Simulation summary

Nb3Ir in #223, +1% (001) biaxial strain, out-of-plane dimension fixed / PBEsol / lowest optical phonon at the zone centre (negative if imaginary): 106.2 cm⁻¹